Ra2LuSbO6 (Fm-3m) / r2SCAN / electrons per atom (filled shells, Lu 5d) 1.4 / band centre from the valence band top (filled shells, Lu 5d) -2.61 eV / electrons per atom (filled shells, Lu 4f) 14 / band centre from the valence band top (filled shells, Lu 4f) -1.75 eV / electrons per atom (filled shells, Sb 5s) 0.7 / band centre from the valence band top (filled shells, Sb 5s) -7.36 eV
AgMgAlCl₆ (#163) / r2SCAN / electrons per atom (filled shells, Ag 4d) 9.9 / band centre from the valence band top (filled shells, Ag 4d) -1.38 eV / electrons per atom (filled shells, Al 3p) 1.5 / electrons per atom (filled shells, Cl 3p) 5.6 / band centre from the valence band top (filled shells, Cl 3p) -2.55 eV
Sc₂ZrNiCu₂In₃ (#38) / r2SCAN / electrons per atom (filled shells, Sc 3d) 1.9 / band centre from the Fermi level (filled shells, Sc 3d) -1.77 eV / electrons per atom (filled shells, Zr 4d) 3.1 / band centre from the Fermi level (filled shells, Zr 4d) -1.93 eV / electrons per atom (filled shells, Ni 3d) 8.9 / band centre from the Fermi level (filled shells, Ni 3d) -1.80 eV
Rh₅Zn₂GeB₂ (#127) / r2SCAN / electrons per atom (filled shells, Rh 4d) 8.4 / band centre from the Fermi level (filled shells, Rh 4d) -3.27 eV / electrons per atom (filled shells, Zn 3d) 10 / band centre from the Fermi level (filled shells, Zn 3d) -7.52 eV / electrons per atom (filled shells, Ge 4s) 1.3 / band centre from the Fermi level (filled shells, Ge 4s) -10.22 eV
LaYNi₂ (#26) / r2SCAN / electrons per atom (filled shells, Ni 3d) 8.9 / band centre from the Fermi level (filled shells, Ni 3d) -1.77 eV
CsNa₂TeCl (#63) / r²SCAN+rVV10 / electrons per atom (filled shells, Cl 3p) 5.8 / band centre from the valence band top (filled shells, Cl 3p) -2.90 eV
Rb3SbAt (C2/m) / r²SCAN+rVV10 / electrons per atom (filled shells, Rb 4p) 6.0 / band centre from the valence band top (filled shells, Rb 4p) -12.81 eV / electrons per atom (filled shells, Sb 5s) 1.8 / band centre from the valence band top (filled shells, Sb 5s) -8.07 eV / electrons per atom (filled shells, Sb 5p) 4.4 / band centre from the valence band top (filled shells, Sb 5p) -1.16 eV
Mn₂RuGe (#216) / r2SCAN / electrons per atom (filled shells, Ge 4p) 3.2 / band centre from the Fermi level (filled shells, Ge 4p) -4.58 eV
La₃Sn₄ (#63) / r2SCAN / electrons per atom (filled shells, Sn 5p) 2.7 / band centre from the Fermi level (filled shells, Sn 5p) -1.94 eV
Ca₂LaZn₂Si₂ (#166) / r²SCAN+rVV10 / electrons per atom (filled shells, Si 3p) 3.9 / band centre from the Fermi level (filled shells, Si 3p) -2.49 eV
Ba2Au2Ge (C2/m) / r2SCAN / electrons per atom (filled shells, Ge 4p) 3.7 / band centre from the Fermi level (filled shells, Ge 4p) -1.91 eV
ordered Zr₂Sn₀.₅Si₀.₅ (#124) / r2SCAN / electrons per atom (filled shells, Zr 4d) 3.1 / band centre from the Fermi level (filled shells, Zr 4d) -1.33 eV / electrons per atom (filled shells, Sn 5s) 1.3 / band centre from the Fermi level (filled shells, Sn 5s) -7.97 eV / electrons per atom (filled shells, Sn 5p) 3.0 / band centre from the Fermi level (filled shells, Sn 5p) -2.87 eV